| Formula | Symmetry | System | Functional | Cell volume per atom [Å³/atom] |
|---|---|---|---|---|
| BaCuAg2In | I4mm | +3% uniaxial strain along [001] | GGA-PBEsol | 23.6 |